Within r2SCAN, a neutral vacant fluorine site in SrY2F8 [C2/m] (F-rich chemical potentials, position 8j, (x, y, z) = (0.19, 0.14, 0.57)) is found to have a defect formation energy of 6.86 eV.

Within r2SCAN, a neutral vacant uranium site in U3Ni3Sn4 [I-43d] (U-rich limit) is found to have a defect formation energy of 3.04 eV.

A neutral Ba vacancy in BaRh2Si2 [P21/c] (Ba-rich) was studied in r2SCAN, where its defect formation energy equals 3.55 eV.

A neutral vacant lanthanum site in La3Rh7Zn2 [R-3m] (6c site (0, 0, 0.14), under La-rich conditions) was studied in r2SCAN, where its defect formation energy equals 2.86 eV.

Within r2SCAN+U, a neutral vacant barium site in BaV6O11 [Cmcm] (Ba-rich limit) is found to have a defect formation energy of 5.68 eV.

Within r2SCAN, a neutral vacant oxygen site in La5Si3O13 [P63/m] (Wyckoff site 6h, x = 0.53, y = 0.12, z = 0.25, oxygen-rich growth) (remark: Another defect let the crystal relax to a form that is 13 meV per atom lower, so the crystal is unstable at 0 K) is found to have a defect formation energy of 3.73 eV.

A neutral O vacancy in 4H-BaRuO3 [P63/mmc] (site 6h at 0.82 0.64 0.25, O-rich) was studied in r2SCAN, where its defect formation energy equals 3.29 eV.

Within r2SCAN, a neutral vacant oxygen site in Ba3Sc4O9 [R-3m] (Wyckoff site 18h, x = 0.16, y = 0.84, z = 0.78, oxygen-rich growth) is found to have a defect formation energy of 6.65 eV.

Within r2SCAN+rVV10, a neutral vacant selenium site in Sb2AsSe2 [C2/m] (4i site at (0.33, 0, 0.42), Se-rich conditions) is found to have a defect formation energy of 1.47 eV.

A neutral B vacancy in LiBC4N4 [P-43m] (B-rich) was studied in r2SCAN, where its defect formation energy equals 4.36 eV.

Within r2SCAN, a neutral N vacancy in Ti2InN [P63/mmc] (N-rich) is found to have a defect formation energy of 4.76 eV.

A neutral vacant silver site in Ag3AsS4 [I-42m] (Wyckoff 4d, x = 0, y = 0.5, z = 0.25, silver-rich growth conditions) was studied in r2SCAN, where its defect formation energy equals 0.77 eV.

Within r2SCAN, a neutral P vacancy in LaP5O14 [P21/c] (site 4e at 0.49 0.0 0.82, P-rich) is found to have a defect formation energy of 10.20 eV.

Within r2SCAN, a neutral vacant oxygen site in orthorhombic perovskite LaInO3 (lattice site 8d, (x, y, z) = (0.2, 0.56, 0.7), μ_O at the O-rich limit) is found to have a defect formation energy of 4.96 eV.

Within r2SCAN, a neutral O vacancy in Ti9SnO20 [C2/m] (site 4i at 0.06 0 0.25, O-rich) is found to have a defect formation energy of 4.18 eV.

A neutral vacant zinc site in 6H-ZnS (2b site (1/3, 2/3, 0.83), Zn-rich conditions) was studied in r2SCAN, where its defect formation energy equals 4.65 eV.